Computed values

When HCOOH* on Cl-precovered Mo(110), 8.9 Cl nm⁻² (cell cross-section 1.12 nm^2) is calculated with rev-vdW-DF2, the longest O-C bond length within the adsorbate is 1.35 Å, the C-H bond length within the adsorbate is 1.11 Å and the O-H bond length within the adsorbate is 0.99 Å. When BH<sub>2</sub>OC(CF<sub>3</sub>)(CHC(CF<sub>3</sub>)(O)) on Cu(111) is calculated with rev-vdW-DF2 (remark: some starts fell apart, so it may be short-lived), the longest O-C bond length within the adsorbate is 1.46 Å, the longest C-C bond length within the adsorbate is 1.54 Å and the longest C-F bond length within the adsorbate is 1.36 Å.